DFT results

According to HSE06 hybrid DFT, Li4ZrTiN4 (space group Pmm2, #25) has a calculated band gap of 2.7 eV.

At the HSE06 hybrid DFT level, Ca2Lu2O5 (space group R-3m) shows a calculated band gap of 5.5 eV.